Simulation summary

| formula | symmetry | case | functional | remark | result |
|---|---|---|---|---|---|
| β-Si3N4 | - | Cr(Si), charge -1, spin 3/2, about Cs symmetry, nucleus: N with 2 Si at 1.68 Å and 1 Cr at 1.89 Å, 1.89 Å from the atom with the most spin | PBEsol on HSE06 geometries | - | isotropic ¹⁴N hyperfine coupling a -4.01 MHz; axial ¹⁴N hyperfine coupling b (A∥ = a + 2b) 0.79 MHz; quadrupole coupling eQVzz/h of ¹⁴N -1.71 MHz; net spin on the atom (in its Voronoi cell) 0.047 electrons |
| wurtzite GaN | P63mc | Mg on Ga's site next to a vacancy of N, charge +1, spin 1/2, about Cs symmetry, nucleus: N with 4 Ga at 1.90 to 1.97 Å, 1.9 Å from the atom with the most spin, mean of 2 alike | DFT-HSE06 | this charge is never the stable one | isotropic ¹⁴N hyperfine coupling a 5.41 MHz; axial ¹⁴N hyperfine coupling b (A∥ = a + 2b) 1.61 MHz; quadrupole coupling eQVzz/h of ¹⁴N 0.72 MHz; field-gradient asymmetry η 0.35; net spin on the atom (in its Voronoi cell) 0.030 electrons; net s spin on the atom (in its PAW sphere) 0.002 electrons |